Simulation summary

Calculations on Cd3Mg3Se5S (P31m) with LAK yield a MgCdS2–MgCdSe2 mixing energy (P3m1 endmembers as reference) of 1.602 meV per atom.